Simulation summary

We ran DFT-HSE06 on rhombohedral SnSc2Sb (R-3m, #166) and found that its formation energy is -0.80 eV per atom.

We ran r2SCAN+SOC on monoclinic Ga2Ti6BC (C2/m, #12) (remark: doubtful: it includes the strain energy of another functional's geometry) and found that its formation energy is -0.65 eV per atom.

When Mg2HgGe (Fm-3m) is calculated with DFT-PBEsol, the formation energy is -0.22 eV per atom.

When rhombohedral ordered ZnSnS1.5Se0.5 (R3m, #160) is calculated with DFT-PBEsol, the formation energy is -0.46 eV per atom.